DFT results

SnHf₂SiO₈ in Cmm2, No. 35 | GGA-PBEsol | bulk modulus B0 226 GPa